- Ca8InGa2 (Immm, no. 71): DFT-r2SCAN In-site Vzz -2.19 ×10²¹ V/m², asymmetry parameter η of the In EFG tensor 0.06, magnitude of e²qQ/h at the In site 40.8 MHz, highest pure quadrupole resonance frequency of indium 6.80 MHz, Ga-site Vzz 3.48 ×10²¹ V/m², asymmetry parameter η of the Ga EFG tensor 1
- BaCu6As2 (P4/mmm, no. 123): DFT-r2SCAN real part of the relative permittivity at 633 nm 0.50, dielectric loss factor ε″ at 633 nm wavelength 14